| Crystal | Space group | System | Functional | Remark | Substitutional energy [eV] |
|---|---|---|---|---|---|
| NaF3 | R-3m, rhombohedral | substitutional chlorine on the fluorine site (4-fold site), 1 in 24 | WC | - | 0.77 |
| fluorite-type NiSi2 | - | substitutional molybdenum on the nickel site, 1 in 16 | SOGGA11 | - | 0.64 |
| Ba2VS4 | P21/m | In substituting for V, 1 in 4 | PBEsol | - | 0.76 |
| rock-salt HfC | - | substitutional rhodium on the hafnium site, 1 in 16 | PBEsol | - | 4.48 |
| Bi2MoO6 | P42/mnm | Nb substituting for Mo, 1 in 4 | HSE06 | doubtful: it includes the strain energy of another functional's geometry | -1.75 |
| AuCu4Sn3 | Pmm2 | Ag substituting for Au, 1 in 4 | PET-MAD-S 1.6 (machine-learned potential) | - | 0.29 |
| Sc2C | P-3m1, trigonal | substitutional silicon on the carbon site, 1 in 9 | PET-OMat-S (machine-learned potential) | - | 1.61 |
| MgRu2Ge2 | I4/mmm, tetragonal | substitutional lithium on the magnesium site, 1 in 5 | SevenNet-0 (machine-learned potential) | - | 0.26 |
| MgFe6P4 | P-6m2, hexagonal | substitutional arsenic on the phosphorus site (6-fold site), 1 in 12 | TM | doubtful: it includes the strain energy of another functional's geometry | 1.04 |
| ZrFe3Ge2 | P63/mmc, hexagonal | substitutional ruthenium on the iron site (14-fold site), 1 in 18 | MACE-MPA-0 (machine-learned potential) | - | 0.46 |
| CaSnO3 | R-3, rhombohedral | substitutional titanium on the tin site, 1 in 8 | HSE06 | - | -4.44 |
| YScO3 | Pnma | Hf substituting for Y, 1 in 8 | r2SCAN | - | 2.94 |